DFT results

Task: estimate the r2SCAN meta-GGA result for Ag4 Au3 Ge1 (space group Immm, #71).
Answer: electron occupation of the 4d subshell per silver atom 9.9, occupied Ag 4d band centre relative to E_F -4.70 eV, electron occupation of the 5d subshell per gold atom 9.8, occupied Au 5d band centre relative to E_F -4.38 eV, electron occupation of the 4s subshell per germanium atom 1.8 and occupied Ge 4s band centre relative to E_F -8.06 eV

Q: What does r2SCAN meta-GGA give for Ba1 Cu2 Mg1 (space group R-3m, #166)?
A: The volume-normalized absorption cross section of a small nanosphere in water (400–700 nm) is 34 μm²/μm³ and the volume-normalized absorption cross section of a small nanosphere in water (700–1350 nm) is 6.4 μm²/μm³.

Q: What does r2SCAN+SOC give for Hf2RhIrAs2 (space group Pm)?
A: The spin splitting of the valence band is 18 meV and the conduction-band spin splitting is 0.00 meV.

Q: What does r2SCAN meta-GGA give for Ag2 Ga1 Sn1 Sr1 (space group I4mm, #107)?
A: The volume-normalized absorption cross section of a small nanosphere in water (400–700 nm) is 22 μm²/μm³ and the volume-normalized absorption cross section of a small nanosphere in water (700–1350 nm) is 7.5 μm²/μm³.

Q: What does r2SCAN meta-GGA give for B1 Ga8 Ir4 (space group I41/acd, #142)?
A: The formation energy is -0.50 eV per atom.

Q: What does r2SCAN+U+rVV10 shifted to the HSE06 gap give for Fe1 I6 Mg2 (space group C2/m, #12)?
A: The long-wavelength refractive index is 2.09, the electronic dielectric constant is 4.39, the n at 589 nm is 2.17, the optical anisotropy Δn in the long-wavelength limit is 0.059, the Δn at 589 nm is 0.073 and the Abbe coefficient is 20.

Task: estimate the r2SCAN meta-GGA result for Na6UO6 (space group R-3).
Answer: energy separation ΔE to the next valence band 0.00 eV

Q: What does r2SCAN meta-GGA give for O4 Pm1 Pu1 (space group R-3m, #166)?
A: The basal-plane hole effective mass is 3.3 m₀ and the c-axis hole effective mass is 2.1 m₀.

Q: What does HSE06 hybrid DFT give for TiNb2O7 (space group Cm)?
A: The calculated bandgap energy is 3.54 eV.

Task: estimate the r2SCAN meta-GGA result for Ga2 Mn1 Ni1 Pt2 Ti2 (space group P-4m2, #115).
Answer: mean atomic volume 14.3 Å³ per atom

Q: What does r2SCAN+rVV10 give for Ba1 Bi1 Pd1 Sb1 (space group Cmcm, #63)?
A: The DOS at E_F is 0.31 per eV per atom.

Task: estimate the r2SCAN+U result for Al1 Co1 Cu1 O4 (space group P4122, #91).
Answer: valence-band separation E_v1 − E_v2 within the VBM spin channel 0.00 eV

Q: What does r2SCAN meta-GGA give for As2 Mg1 Pd7 Te2 (space group I4/mmm, #139)?
A: The N(E_F) with SOC is 0.42 per eV per atom.

Q: What does r2SCAN meta-GGA give for Cu1 Pd3 Sb1 (space group P21/m, #11)?
A: The interband contribution to ε_2 at 3 eV is 9.7 and the interband contribution to ε_2 at 5 eV is 6.6.

Q: What does r2SCAN meta-GGA give for Sc4AgZnAl2 (space group R-3m)?
A: The (ρλ)_max (worst transport axis) is 18.2 ×10⁻¹⁶ Ω m².

Task: estimate the r2SCAN meta-GGA result for In2 Rh4 Sc1 Zn1 (space group P4/mmm, #123).
Answer: principal EFG component V_zz at the Zn site 0.18 ×10²¹ V/m², η of the EFG at Zn 0.00, magnitude of the Zn quadrupole coupling constant 0.532 MHz and highest-frequency Zn NQR line 0.160 MHz